{"formula": "MnVCrWO8", "sg": "Cmm2, orthorhombic", "xc": "r²SCAN", "volumetric mass density [g/cm3]": 6.260, "mean nearest-neighbour distance [Å]": 1.899, "mean bond length at the Cr site for 6-fold coordination [Å]": 1.973, "mean bond length at the V site for 6-fold coordination [Å]": 1.928}
{"formula": "FeCo3Si2", "sg": "C2/m, monoclinic", "xc": "GGA-PBEsol", "volumetric mass density [g/cm3]": 7.585, "mean nearest-neighbour distance [Å]": 2.308, "mean bond length at the Fe site for 8-fold coordination [Å]": 2.452, "mean bond length at the Co site for 8-fold coordination [Å]": 2.404}
{"formula": "Zr3Co4Ge4", "sg": "Immm", "xc": "r²SCAN", "volumetric mass density [g/cm3]": 8.173, "mean nearest-neighbour distance [Å]": 2.483, "lattice parameter a [Å]": 3.829, "b-axis lattice constant [Å]": 6.586, "length of lattice vector c [Å]": 12.89, "mean bond length at the Zr site for 6-fold coordination [Å]": 2.786}
{"formula": "LaLu3Co2Sn5", "sg": "Cm, monoclinic", "xc": "r²SCAN", "volumetric mass density [g/cm3]": 9.010, "mean nearest-neighbour distance [Å]": 2.723, "lattice parameter a [Å]": 13.45, "b-axis lattice constant [Å]": 4.424, "length of lattice vector c [Å]": 10.51, "lattice parameter β (conventional cell) [deg]": 125.8}
{"formula": "Sr2Cu2O3", "sg": "C2/m", "xc": "HSE", "volumetric mass density [g/cm3]": 4.492, "mean nearest-neighbour distance [Å]": 1.962, "mean bond length at the Sr site for 3-fold coordination [Å]": 2.418}
{"formula": "Ca2MgInO", "sg": "P4/mmm", "xc": "r²SCAN", "volumetric mass density [g/cm3]": 3.756, "mean nearest-neighbour distance [Å]": 2.489, "lattice parameter a [Å]": 4.961, "length of lattice vector c [Å]": 4.227, "mean bond length at the Ca site for 2-fold coordination [Å]": 2.480, "mean bond length at the Mg site for 2-fold coordination [Å]": 2.114}
{"formula": "Cu5Zn4In", "sg": "P4/mmm, tetragonal", "xc": "r²SCAN", "volumetric mass density [g/cm3]": 8.688, "mean nearest-neighbour distance [Å]": 2.557, "mean bond length at the In site for 14-fold coordination [Å]": 2.908}
{"formula": "HfTiTe2", "sg": "P-62m", "xc": "r²SCAN", "volumetric mass density [g/cm3]": 8.877, "mean nearest-neighbour distance [Å]": 2.843, "lattice parameter a [Å]": 6.458, "length of lattice vector c [Å]": 7.482, "mean bond length at the Ti site for 6-fold coordination [Å]": 2.846, "mean bond length at the Hf site for 6-fold coordination [Å]": 2.857}
{"formula": "Mg8N4HF3", "sg": "R-3m", "xc": "HSE", "volumetric mass density [g/cm3]": 2.906, "mean nearest-neighbour distance [Å]": 2.159, "lattice parameter a [Å]": 6.290, "length of lattice vector c [Å]": 15.43, "mean bond length at the F site for 6-fold coordination [Å]": 2.384, "mean bond length at the H site for 6-fold coordination [Å]": 2.386}
{"formula": "VCoNi2", "sg": "P4/mmm, tetragonal", "xc": "r²SCAN", "volumetric mass density [g/cm3]": 8.788, "mean nearest-neighbour distance [Å]": 2.437, "mean bond length at the Co site for 12-fold coordination [Å]": 2.477, "mean bond length at the Ni site for 12-fold coordination [Å]": 2.477}
{"formula": "HfZr2SSe3Te2", "sg": "Cm, monoclinic", "xc": "r2SCAN+D3(BJ)", "volumetric mass density [g/cm3]": 6.049, "mean nearest-neighbour distance [Å]": 2.676, "lattice parameter a [Å]": 14.26, "b-axis lattice constant [Å]": 3.823, "length of lattice vector c [Å]": 9.338, "lattice parameter β (conventional cell) [deg]": 107.3}
{"formula": "In4Sn4Bi3Sb", "sg": "P-43m, cubic", "xc": "r²SCAN", "volumetric mass density [g/cm3]": 6.986, "mean nearest-neighbour distance [Å]": 3.168, "lattice parameter a [Å]": 7.368, "mean bond length at the Bi site for 4-fold coordination [Å]": 3.214, "mean bond length at the Sb site for 4-fold coordination [Å]": 3.122}
{"formula": "PtRhNiAl3", "sg": "I4/mmm, tetragonal", "xc": "r²SCAN", "volumetric mass density [g/cm3]": 9.240, "mean nearest-neighbour distance [Å]": 2.548, "lattice parameter a [Å]": 4.097, "length of lattice vector c [Å]": 18.74, "mean bond length at the Rh site for 14-fold coordination [Å]": 2.775, "mean bond length at the Pt site for 14-fold coordination [Å]": 2.778}
{"formula": "SrCa2V2O8", "sg": "C2/m, monoclinic", "xc": "HSE", "volumetric mass density [g/cm3]": 3.786, "mean nearest-neighbour distance [Å]": 1.856, "lattice parameter a [Å]": 9.913, "b-axis lattice constant [Å]": 5.527, "length of lattice vector c [Å]": 7.003, "lattice parameter β (conventional cell) [deg]": 114.6}
{"formula": "YCoRhB2C", "sg": "I-4m2, tetragonal", "xc": "r²SCAN", "volumetric mass density [g/cm3]": 6.877, "mean nearest-neighbour distance [Å]": 1.886, "mean bond length at the Rh site for 4-fold coordination [Å]": 2.129, "mean bond length at the Co site for 4-fold coordination [Å]": 2.129}
{"formula": "Li3CdTi4Al4Ga4", "sg": "Fmm2, orthorhombic", "xc": "r²SCAN", "volumetric mass density [g/cm3]": 4.737, "mean nearest-neighbour distance [Å]": 2.744, "lattice parameter a [Å]": 7.704, "b-axis lattice constant [Å]": 8.060, "length of lattice vector c [Å]": 16.07, "mean bond length at the Cd site for 12-fold coordination [Å]": 2.833}
{"formula": "SrCa2Zn2Ga7", "sg": "R-3m, rhombohedral", "xc": "GGA-PBEsol", "remark": "doubtful", "volumetric mass density [g/cm3]": 5.612, "mean nearest-neighbour distance [Å]": 2.779, "length of lattice vector c [Å]": 25.73}
{"formula": "Ba3CaTeSe3", "sg": "Amm2", "xc": "HSE", "volumetric mass density [g/cm3]": 4.769, "mean nearest-neighbour distance [Å]": 3.212, "lattice parameter a [Å]": 4.630, "b-axis lattice constant [Å]": 13.23, "length of lattice vector c [Å]": 9.281, "mean bond length at the Se site for 6-fold coordination [Å]": 3.269}
{"formula": "InGaAl2B2Sb6", "sg": "C2, monoclinic", "xc": "r²SCAN", "volumetric mass density [g/cm3]": 5.230, "mean nearest-neighbour distance [Å]": 2.527, "lattice parameter a [Å]": 5.879, "b-axis lattice constant [Å]": 18.20, "length of lattice vector c [Å]": 5.880, "lattice parameter β (conventional cell) [deg]": 90.17}
{"formula": "ZnCd3Se8", "sg": "R-3", "xc": "GGA-PBEsol", "volumetric mass density [g/cm3]": 6.215, "mean nearest-neighbour distance [Å]": 2.500, "lattice parameter a [Å]": 9.282, "length of lattice vector c [Å]": 11.11, "mean bond length at the Cd site for 6-fold coordination [Å]": 2.794, "mean bond length at the Zn site for 6-fold coordination [Å]": 2.618}
{"formula": "ScNbFeSiGe", "sg": "Cm, monoclinic", "xc": "r²SCAN", "volumetric mass density [g/cm3]": 6.271, "mean nearest-neighbour distance [Å]": 2.430, "lattice parameter a [Å]": 9.931, "b-axis lattice constant [Å]": 3.806, "length of lattice vector c [Å]": 9.325, "lattice parameter β (conventional cell) [deg]": 117.8}
{"formula": "LaScI2Br2", "sg": "Pm, monoclinic", "xc": "r2SCAN+D3(BJ)", "volumetric mass density [g/cm3]": 4.908, "mean nearest-neighbour distance [Å]": 2.866, "mean bond length at the Sc site for 6-fold coordination [Å]": 2.871, "mean bond length at the La site for 6-fold coordination [Å]": 3.128}
{"formula": "HfTiSnSe2S4", "sg": "Cm, monoclinic", "xc": "HSE06+D3", "volumetric mass density [g/cm3]": 5.022, "mean nearest-neighbour distance [Å]": 2.489, "lattice parameter a [Å]": 13.92, "b-axis lattice constant [Å]": 3.607, "length of lattice vector c [Å]": 8.664, "lattice parameter β (conventional cell) [deg]": 106.3}
{"formula": "RhPd2Pt6", "sg": "Immm, orthorhombic", "xc": "r²SCAN", "volumetric mass density [g/cm3]": 18.26, "mean nearest-neighbour distance [Å]": 2.749, "lattice parameter a [Å]": 3.927, "b-axis lattice constant [Å]": 8.284, "length of lattice vector c [Å]": 8.310, "mean bond length at the Pt site for 12-fold coordination [Å]": 2.770}